First-principles data

CsNaCl2 [P4/mmm, No. 123]
functional: r²SCAN+D3(BJ)
remark: doubtful: it includes the strain energy of another functional's geometry
mixing energy relative to NaCl and CsCl in the Fm-3m structure: 194.4 meV/atom